Calculated properties

H2ScBr5 (#1) by rVV10 => Voigt–Reuss–Hill shear modulus 10.17 GPa, VRH-averaged elastic modulus E 24.64 GPa, Hill-averaged Poisson ratio 0.212
KPS2 (#164) by PET-OMat-S+D3(BJ) (machine-learned potential) => Voigt–Reuss–Hill shear modulus 30.88 GPa, VRH-averaged elastic modulus E 77.14 GPa, single-crystal elastic constant C11 89.23 GPa, single-crystal elastic constant C12 28.45 GPa, single-crystal elastic constant C13 30.87 GPa, single-crystal elastic constant C33 103.8 GPa